{"compound": "pentatitanium trisilicide (Ti₅Si₃)", "space_group": "P6₃/mcm", "system": "helium trapped by the titanium vacancy, energetically most favorable Ti site, He adjacent to 8 Ti and 6 Si", "method": "RPBE on rescaled r2SCAN geometries", "remark": "not checked against measurements", "binding energy of interstitial He to the vacancy (positive if they attract, without zero-point energy) [eV]": 0.91, "binding energy of interstitial He to the vacancy (positive if they attract, with zero-point energy from r2SCAN) [eV]": 0.90}
{"compound": "RhSi", "space_group": "Pnma", "system": "He trapped at a vacancy of Si, He next to 4 Rh", "method": "PBEsol on rescaled r2SCAN geometries", "remark": "not checked against measurements", "binding energy of interstitial He to the vacancy (positive if they attract, without zero-point energy) [eV]": 2.25, "binding energy of interstitial He to the vacancy (positive if they attract, with zero-point energy from r2SCAN) [eV]": 2.31}
{"compound": "hafnium nitride (HfN)", "space_group": "Fm-3m", "system": "helium trapped by the hafnium vacancy, helium with 6 N in its first coordination shell", "method": "r2SCAN+rVV10 on rescaled r2SCAN geometries", "remark": "not checked against measurements", "binding energy of interstitial He to the vacancy (positive if they attract, without zero-point energy) [eV]": 3.67, "binding energy of interstitial He to the vacancy (positive if they attract, with zero-point energy from r2SCAN) [eV]": 3.71}
{"compound": "TaC", "space_group": "Fm-3m", "system": "He trapped at a vacancy of Ta, He next to 6 C", "method": "r2SCAN+rVV10 on rescaled r2SCAN geometries", "remark": "not checked against measurements", "binding energy of interstitial He to the vacancy (positive if they attract, without zero-point energy) [eV]": 5.02, "binding energy of interstitial He to the vacancy (positive if they attract, with zero-point energy from r2SCAN) [eV]": 5.05}
{"compound": "TiSi", "space_group": "Pnma", "system": "He trapped at a vacancy of Ti, He next to 7 Si and 6 Ti", "method": "RPBE on rescaled r2SCAN geometries", "remark": "not checked against measurements", "binding energy of interstitial He to the vacancy (positive if they attract, without zero-point energy) [eV]": 2.79, "binding energy of interstitial He to the vacancy (positive if they attract, with zero-point energy from r2SCAN) [eV]": 2.79}